First-principles data

[r2SCAN meta-GGA] alpha-Al2O3 in R-3c, Rh on Al's site, net spin 2 μB at charge -2 and 1 μB at charge -3 (remark: one charge is never the lowest (negative U); one vibration describes it poorly; from an extrapolated curve; such values missed their lab check): HR factor, q = -3, starting at the q = -2 geometry = 47
[HISS] quartz (silicon(IV) oxide) in P3₂21, P atom occupying an O lattice site, spin magnetic moments of 1 and 2 μB in charge states +2 and +1, respectively, metastable in charge state +1 (remark: it has rearranged away from the named sites; one vibration describes it poorly; such values missed their lab check): HR factor, q = +2, starting at the q = +1 geometry = 50, effective phonon frequency ħΩ for charge state +2 in the +2/+1 configuration coordinate diagram = 34 meV, HR factor, q = +1, starting at the q = +2 geometry = 210, effective phonon frequency ħΩ for charge state +1 in the +2/+1 configuration coordinate diagram = 15 meV, emission FWHM at 0 K for electron capture in charge state +2 = 0.71 eV
[r2SCAN meta-GGA] indium gallium zinc oxide in P2/m, complex of an O vacancy defect and a Ga-on-Zn antisite defect, ordered cation arrangement, at the O site with 3 In and 1 Zn nearest neighbours, mean distance 2.12 Å, net magnetization 1 μB in charge state +2 and 0 μB in charge state +1, metastable structure in charge state +1 (remark: one charge is never the lowest (negative U); the pair isn't bound at some charges; one vibration describes it poorly; from an extrapolated curve; such values missed their lab check): HR factor, q = +1, starting at the q = +2 geometry = 32
[HISS] monoclinic hafnium(IV) oxide, Ru atom occupying a Hf lattice site, μ_tot(q = -2) = 0 μB, μ_tot(q = -3) = 1 μB (remark: a lower electronic state was found; one charge is never the lowest (negative U); one vibration describes it poorly; from an extrapolated curve; such values missed their lab check): HR factor, q = -3, starting at the q = -2 geometry = 86